Simulation summary

At the DFT (r2SCAN) level, O4RuZr (space group Cmmm) shows a largest spin moment on one atom of 1.149 μB.
At the PET-OMAD-S (machine-learned potential) level, HfN2W (space group P-6m2) shows an elastic constant C44 of 160.4 GPa, a Poisson's ratio (Hill average) of 0.235, a longitudinal speed of sound in a polycrystal of 6.000 km/s, a transverse speed of sound in a polycrystal of 3.530 km/s and an elastic Debye temperature of 527.4 K.
According to DFT-PBE, AuPt (space group P-6m2) (remark: doubtful) has a density of states within about 0.2 eV of the Fermi level of 0.490 states/eV per atom.
According to SevenNet-0 (machine-learned potential), InAlGa2O6 (space group R3) has a volume of 10.5 Å³/atom.
According to rev-vdW-DF2, H2LiNO3 (space group P21/c) has a mean spacing of the layers of 7.087 Å.
According to DFT-PBEsol, Ga replacing Zn (site 2 of 4) in S2SeZn3 (space group R3) (1 in every 12 substituted) (remark: doubtful) has a net spin moment of the cell of 0.333 μB and a largest spin moment on one atom of 0.092 μB.
At the PBE+D3(BJ) level, a two-dimensional structure of CdS2Sn (space group R3m) (3-layer-thick film) (remark: doubtful) shows an electron affinity of 4.47 eV.
At the DFT-PBE level, the (110) surface of RuIrNiCu (space group Pmm2) (8.7 Å film) shows a calculated band gap of 0.00 eV.
According to DFT-PBE, Ni2PtSi6(11-20) (space group P-3m1) (thickness t = 7.9 Å) has a work function of 4.70 eV.
At the DFT-PBEsol level, the (10-10) surface of TiTaC2 (space group R-3m) (3.6 Å film) shows a density of states within about 0.2 eV of the Fermi level of 0.376 states/eV per atom.
According to DFT-PBE, a (111)-cut slab of Pt3Ti (approximately 9 Å thick) has a work function of 5.20 eV.
At the DFT (r2SCAN) level, Se replacing Cl in ClCrO4Sr2 (space group Pbcm) (1 in every 4 substituted) (remark: doubtful: it includes the strain energy of another functional's geometry) shows a substitution energy of 2.83 eV.
At the MACE-MPA-0 (machine-learned potential) level, Al3Th (space group P63/mmc) shows an elastic constant C44 of 61.92 GPa, a Poisson's ratio (Hill average) of 0.312, a longitudinal speed of sound in a polycrystal of 5.004 km/s, a transverse speed of sound in a polycrystal of 2.618 km/s and an elastic Debye temperature of 315.9 K.
According to DFT-PBE, In3NiPd(11-20) (space group P3m1) (thickness t = 4.4 Å) has a work function of 4.10 eV.
According to HSE06@PBE, Al3Ga2InN6 (space group P3m1) has a calculated widest gap near the Fermi level of 2.395 eV and a calculated gap between filled and empty levels of 2.395 eV.
According to HSE06@PBE, hexagonal germania(0001) (thickness t = 5.7 Å) has a calculated band gap of 3.85 eV. In experiments on bulk GeO2 (hexagonal, quartz type, P3121), the band gap is 6.6 eV.